* half-Heusler NbCoSb [F-43m]: DFT (r2SCAN) root-mean-square Fermi velocity 2.21 10⁵ m/s, plasma frequency along a 3.02 eV, plasma frequency along b 3.02 eV, plasma frequency along c 3.02 eV
* MoTc2Si [P42/mmc], (110) surface: DFT (r2SCAN) work function 4.8 eV